Computed values

| Formula | Symmetry | Theory | Hydrostatic bulk modulus [GPa] |
|---|---|---|---|
| SrCu2BS4 | I-42m, No. 121 | r²SCAN | 72.9 |
| Sc-Ru-Ir compound Sc4RuIr | P4/mmm, No. 123 | r²SCAN | 77.0 |
| Ag2CdGeTe2Se2 | C2, No. 5 | r²SCAN+rVV10 | 42.5 |
| SrLa2Ru | P-3m1 | r²SCAN | 21.1 |
| Ba3Sc2O5Br2 | I4/mmm | r²SCAN+rVV10 | 59.5 |
| yttrium indium oxide (Y6In2O) | Fm-3m, No. 225 | r²SCAN | 64.7 |
| Ba3TaP3O | Pnma | r²SCAN+rVV10 | 45.4 |
| CdZr4(PO4)6 | R-3, No. 148 | r²SCAN | 105 |
| Sr3Sc2O5Te | P4/mmm, No. 123 | r²SCAN | 84.4 |
| lanthanum niobium oxide (LaNb7O12) | P21/c, No. 14 | r²SCAN | 179 |
| La2AgIn | P4/mmm | r²SCAN | 50.9 |
| SrNb2O3(PO4)2 | R-3m, No. 166 | r²SCAN | 88.0 |
| ZrAs2Te | Pm, No. 6 | r²SCAN+rVV10 | 30.0 |
| CdIn4Sb4Se | R3m, No. 160 | r²SCAN+rVV10 | 46.3 |
| barium niobium oxide (Ba2Nb2O7) | Cmc21, No. 36 | r²SCAN | 55.1 |
| C6H7K2NO9S | P-1 | r²SCAN+rVV10 | 21.2 |